Crystal  Space group  System  Functional  Remark  Result
InP  F-43m, cubic  ordered C-for-P substitution (1 per 8 P sites), neutral In8P7C cell of symmetry F-43m, in tension along [111], other stresses relaxed  RPBE  -  true tensile stress σ at ε = 13.4% 8.97 GPa; true tensile stress σ at ε = 15% 8.77 GPa; true tensile stress σ at ε = 17.5% 6.76 GPa
low-density a-InGaZnO4 model with ρ = 5.24 g·cm⁻³  -  O atom (bonded to 2 In and 2 Zn; 3.56 Å from the defect) at interstitial H (charge -1; as a hydroxyl; nearest metals Ga at 2.5 Å, In at 2.6 Å, In at 2.8 Å, In at 2.8 Å and In at 3.1 Å)  LAK on r²SCAN geometries  such values missed their lab check; a learned potential made the glass; metals trap two of the electrons, and in HSE06 such forms are almost never as stable as charge +1  ¹⁷O quadrupole coupling constant (C_Q) 1.73 MHz
amorphous Al2O3 with 7.2 OH per nm²  -  reaction O-H* + AlMe2(OiPr) → O-AlMe2* + iPrOH (AlMe2(OiPr) = isopropoxodimethylaluminium) at a full inhibitor layer of (dimethylamino)trimethylsilane (bound by SiMe3(NMe2) + H* → SiC3H9* + C2H7N; 2.7 per nm²), 1.11 nm² cell, gas at 10 Pa  transition-state theory on r²SCAN+rVV10  not checked against measurements; from a constrained structure, not a true saddle; one patch of a glass that a learned potential made; the slab has a lower form; the top may be a constrained point on the way into the layer; with estimated vibrations  E_a(from adsorbed state, 250 °C) in the Arrhenius rate law 1.01 eV; log10(ν / s⁻¹) of the reaction out of the adsorbed state at 250 °C 13.1; log10(k/s⁻¹) from the adsorbed state at 250 °C 3.4; log10(k_rev/s⁻¹) at 250 °C 1.3; lg of the reactive collision probability at the surface at 250 °C -7.7
the gas-phase reaction AlEtCl2 → AlCl2 + Et  -  -  r²SCAN-D4//PBE0-D3(BJ)  not checked against measurements  bond strength as the dissociation enthalpy at T = 298 K 296.3 kJ mol⁻¹
tetragonal P42/nmc ZrO2 with La substituting 6.25% of the cation sites and H substituting 3.12% of the anion sites  -  stress-free, one quasi-random Zr30La2O62H2 cell  LDA  not checked against measurements  mean optical dielectric constant 5.59
gas-phase dissociative electron attachment e⁻ + GeH2Me → GeH2 + CH3⁻  -  -  PBE0-D3(BJ)//ωB97X-D3(BJ)  not checked against measurements  minimum energy thermochemically required for the reaction at 0 K 2.30 eV
3C-SiC  -  point defect Cd_{C}, charge +1, 3 unpaired electrons, no free-carrier scattering  PBEsol (partly with r²SCAN force constants) + T-matrix and Boltzmann transport  the same calculation in r2SCAN missed its lab check on dopants that give free carriers; the defect's scattering is probably a little low; leaves out scattering by the defect's spin or reorientation; may not be converged in the phonon mesh; rough, as it's largely extrapolated to long waves; from a small supercell, whose images affect the defect strongly  lattice thermal conductivity at 300 K for a defect concentration of 1 × 10²¹ cm⁻³ 43.5 W m-1 K-1
SiCl2OC(CH3)(CHC(CH3)(O)) adsorbed on the silicon-terminated (011) surface of IrSi (indexed with b < a < c)  -  -  rev-vdW-DF2  some starts fell apart, so it may be short-lived  d(O_ads–Si_surf), shortest 1.70 Å; d(C_ads–Si_surf), shortest 2.01 Å; d(Si_ads–Ir_surf), shortest 2.29 Å; shortest Si-Si bond length at the adsorbate/surface interface 2.90 Å; d(Cl_ads–Si_surf), shortest 2.29 Å; longest C-C bond length in the adsorbate 1.52 Å